Calculated properties

When RbK₂I₃ in P3̄m1, no. 164 is calculated with HSE, the heat of formation is -1.69 eV/atom.
We ran GGA-PBEsol on Cd₂GaPN₄ in Pmn2₁, no. 31 and found that its heat of formation is -0.26 eV/atom.
When Mo₃Ni₂ in C2/m, no. 12 is calculated with OFR2 (remark: doubtful: it includes the strain energy of another functional's geometry), the heat of formation is -0.02 eV/atom.
We ran r²SCAN on Cs2PtCl2Br2 in Pmm2 and found that its heat of formation is -1.54 eV/atom.
When CaSr₃S₄ in P4/mmm, no. 123 is calculated with GGA-PBEsol, the heat of formation is -2.20 eV/atom.
When La₄NiPt₃Bi₄ in P4̄3m, no. 215 is calculated with revTPSS (remark: doubtful: it includes the strain energy of another functional's geometry), the heat of formation is -0.88 eV/atom.
We ran DFT-LDA on LiPbF3 in R3m and found that its heat of formation is -2.74 eV/atom.
We ran HSE on SrLaCuIn in F4̄3m, no. 216 (remark: doubtful: it includes the strain energy of another functional's geometry) and found that its heat of formation is -0.27 eV/atom.
When NaCa₂InBr₆ in R3, no. 146 is calculated with r2SCAN+rVV10, the heat of formation is -2.04 eV/atom.
We ran HSE on RhAl₄ in R3̄m, no. 166 and found that its heat of formation is -0.40 eV/atom.
When BeCuAgSnTe₄ in I4̄, no. 82 is calculated with GGA-PBEsol, the heat of formation is -0.15 eV/atom.
When La3LuLi4O4 in I4mm is calculated with r²SCAN, the heat of formation is -2.04 eV/atom.
We ran GGA-PBEsol on Zr5RuAl4 in P4/mmm and found that its heat of formation is -0.45 eV/atom.
We ran HSE06+D3(BJ) on Hf₂S₄Br₃Cl in P1, no. 1 and found that its heat of formation is -1.52 eV/atom.
We ran optB88-vdW on Rb₂AgRhH₆ in P3̄m1, no. 164 and found that its heat of formation is -0.25 eV/atom.
When Sr₃MoO₆ in C2/m, no. 12 is calculated with HSE, the heat of formation is -2.67 eV/atom.
We ran PET-OMat-S (machine-learned potential) on PdAuPtSn₂ in P3m1, no. 156 and found that its heat of formation is -0.37 eV/atom.
We ran HSE on BaTiMnAs2O in Pmmm (remark: doubtful) and found that its heat of formation is -1.45 eV/atom.
When LiFeZrSnO6 in R3 is calculated with GGA-PBEsol (remark: not the ground state), the heat of formation is -2.09 eV/atom.
We ran revTPSS on 2H-CuGaO₂ (remark: doubtful: it includes the strain energy of another functional's geometry) and found that its heat of formation is -1.30 eV/atom.
When GeBiTe₃ in R3̄, no. 148 is calculated with r2SCAN+D3(BJ), the heat of formation is -0.19 eV/atom.
When NaCa₃Zn₂ in P4mm, no. 99 is calculated with PET-OMat-S (machine-learned potential), the heat of formation is -0.10 eV/atom.
When YHfPt4Ga2 in P-6m2 is calculated with GGA-PBEsol, the heat of formation is -1.02 eV/atom.
When SrCaAl₄Pt₂Pb₂ in Amm2, no. 38 is calculated with r2SCAN+SOC, the heat of formation is -0.72 eV/atom.